DFT results

Q: What does r2SCAN meta-GGA give for manganese selenide (I-4m2, #119)?
A: The Γ-point frequency of the computational cell's topmost phonon branch is 214.4 cm-1 and the max. atomic spin moment m_s is 4.382 μB.